Ga3Al2AsSb4 in R3m was studied in PET-OMAD-S (machine-learned potential) (remark: without LO-TO splitting), where its highest zone-center phonon equals 325 cm-1.